crystal; symmetry; case; method; result; observed
(110) SnSiGe2 surface; Imm2; 3.9-Å-thick slab passivated with hydrogen; TASK; CBM depth below vacuum 2.2 eV; -
(110) B2 AlY surface; -; 10.1-Å-thick slab; vdW-DF3-opt1; calculated band gap Eg 0.0 eV; -
Al2GaSc2N5; R3m; neutral missing nitrogen atom (site 4 of 5), 40-atom supercell; DFT-LDA; "calculated largest gap near EF 0.542 eV; calculated E_LUMO − E_HOMO 0.000 eV"; -
(110) NaCl-type LiI surface; -; 4.2-Å-thick slab; DFT-LDA; ionisation energy 6.3 eV; LiI (Fm-3m): ionisation energy = 7.3 eV (photoemission threshold)